{"formula": "W₄Se₅STe₂", "sg": "P1", "xc": "HSE06+D3(BJ)", "incompressibility [GPa]": 70}
{"formula": "SrZnHgAl₂", "sg": "Cmcm", "xc": "PET-OMAD-S (machine-learned potential)", "ΔHf [eV per atom]": -0.3}
{"formula": "Mo2SnN", "sg": "R3m", "xc": "PET-OMat-S (machine-learned potential)", "remark": "without LO-TO splitting", "top zone-centre optical mode [1/cm]": 391}
{"formula": "WRu₃Al₂", "sg": "P4/mmm", "case": "-1% biaxial strain in the (100) plane", "xc": "DFT (PBEsol)", "remark": "without LO-TO splitting", "top zone-centre optical mode [1/cm]": 371}